## tetragonal magnesium cadmium tin phosphide MgCdSn2P4 [I-4]
DD-r²SCANH with spin-orbit coupling results
calculated band gap: 1.9 eV